Computed values

Formula, Symmetry, Theory, Result
Ga2CuMg8, C2/m, r²SCAN, absorptive part of the interband relative permittivity at 3 eV 8.3; absorptive part of the interband relative permittivity at 5 eV 1.8
Al4CoCa3O10, Pca21, r2SCAN+U, Pugh's ratio B/G 1.76; v_l 7.40 km/s; shear wave velocity 4.21 km/s; average acoustic velocity 4.68 km/s; Debye temperature T_D 596 K; minimum lattice contribution to the thermal conductivity 1.6 W/(m·K)
Ba4SbSe2, I41/amd, r2SCAN+rVV10, density of states at the Fermi energy including spin-orbit interaction 0.37 per eV per atom
KNaWO2F4, P4/nmm, r²SCAN, "calculated direct gap E_g,dir with spin-orbit coupling included 2.70 eV"
CoMn3Ti4, P4/mmm, r2SCAN + SOC, spin part of the magnetisation 0.18 T
CeCoGe, P4/nmm, r²SCAN, CIELAB lightness L* 73; CIE 1976 a* coordinate 5; CIE b* 8; colour coordinate C* (CIELAB) 9
MnTlBrCl2, P4/mmm, HSE, maximum absolute site-projected moment within Mn spheres 4.42 μB
CrBaS2, P4/nmm, HSE, calculated minimum direct band gap 1.14 eV
SnZnSrF6, P312, r²SCAN, band gap E_g neglecting spin-orbit coupling (r2SCAN) 3.82 eV
C28H29NO5, P1, r2SCAN+rVV10, energy above the convex hull 205 meV/atom; E_coh per atom 4.96 eV/atom; density 1.37 g/cm3
HgIBr (mercury(II) bromide iodide), Cmc21, r2SCAN + SOC, spin-orbit-induced spin splitting in the valence band 46 meV; magnitude of the conduction-band spin splitting 16 meV; k-linear conduction-band spin-splitting coefficient 0.33 eV Å
Sn2Ca3N2, P21/m, HSE, calculated band-gap energy 0.0 eV
Zn2Pt2Ta, Cmmm, r²SCAN, maximum ρλ over the transport axes 40.7 ×10⁻¹⁶ Ω m²
GaPt2Si, P21/m, r²SCAN, E_f -0.8 eV/atom
YSc3Ni4, R-3m, r²SCAN, plasma energy ħω_p 4.65 eV; Fermi velocity v_F (rms) 4.52 ×10⁵ m/s; resistivity–mean free path product (ρλ) 11.0 ×10⁻¹⁶ Ω m²; lowest plasma frequency ω_p 4.42 eV; maximum plasma energy ħω_p 4.76 eV; product of resistivity and electron mean free path along the most favourable axis 10.6 ×10⁻¹⁶ Ω m²
AlRuFeHf, F-43m, r²SCAN, partial DOS of Hf 5d states at E_F per eV and Hf atom 0.081; partial DOS of Fe 3d states at E_F per eV and Fe atom 0.38; partial DOS of Ru 4d states at E_F per eV and Ru atom 0.11; partial DOS of Al 3p states at E_F per eV and Al atom 0.062
Zn7Pd3, C2/m, r²SCAN, plasma energy ħω_p 7.41 eV; Fermi velocity v_F (rms) 10.0 ×10⁵ m/s; resistivity–mean free path product (ρλ) 9.27 ×10⁻¹⁶ Ω m²; lowest plasma frequency ω_p 6.71 eV; maximum plasma energy ħω_p 7.73 eV; product of resistivity and electron mean free path along the most favourable axis 8.52 ×10⁻¹⁶ Ω m²
CaNi2O4, P2/c, r2SCAN+U, elastic tensor component C44 40.1 GPa; elastic tensor component C55 29.8 GPa; elastic tensor component C66 86.1 GPa; elastic tensor component C15 3.3 GPa; elastic tensor component C25 2.8 GPa; elastic tensor component C35 6.3 GPa
SnCu2Y5, I4/mcm, r²SCAN, density of states at the Fermi energy including spin-orbit interaction 0.90 per eV per atom
Ag6Si2O7 (silver pyrosilicate), C2/m, r2SCAN shifted to the HSE06 gap, static refractive index n(0) 2.10; clamped-ion dielectric permittivity ε(∞) 4.40; refractive index n (λ = 589 nm) 2.24; optical birefringence (λ → ∞) 0.030; birefringence at a wavelength of 589 nm 0.077; photon energy at which the direct absorption coefficient reaches 1 μm⁻¹ 1.98 eV
SnPt9Sb2, P2/m, r²SCAN, shortest Pt–Sb distance 2.69 Å; shortest Pt–Pt bond length 2.74 Å; shortest Pt–Sn distance 2.82 Å
RuMo3V4, Pmmm, r²SCAN, absorptive part of the interband relative permittivity at 0.5 eV 65; absorptive part of the interband relative permittivity at 0.75 eV 45; absorptive part of the interband relative permittivity at 1 eV 48; absorptive part of the interband relative permittivity at 1.25 eV 44; absorptive part of the interband relative permittivity at 1.5 eV 36; absorptive part of the interband relative permittivity at 2 eV 32
GaPdMgSr, R3m, r²SCAN, maximum ρλ over the transport axes 42.2 ×10⁻¹⁶ Ω m²; spin polarization of the current -15 %
RhSr, Cmcm, r²SCAN, absorptive part of the interband relative permittivity at 0.5 eV 14; absorptive part of the interband relative permittivity at 0.75 eV 11; absorptive part of the interband relative permittivity at 1 eV 13; absorptive part of the interband relative permittivity at 1.25 eV 13; absorptive part of the interband relative permittivity at 1.5 eV 13; absorptive part of the interband relative permittivity at 2 eV 20